First-principles data

Formula	Space group	Theory	Volume [Å³/atom]
NaCuPaS3	Cmcm	DFT-r2SCAN	22.1
C20H15BrN2OS	#2	r²SCAN+rVV10	10.6
Ho5ErN6	#12	DFT-r2SCAN	14.2
Na3Cd2OsO6	#12	DFT-r2SCAN	12.4